Co4RhAl5 [P4/mmm] by r²SCAN -> C11 300 GPa, C12 133 GPa, C13 120 GPa, C33 363 GPa, C44 147 GPa, C66 154 GPa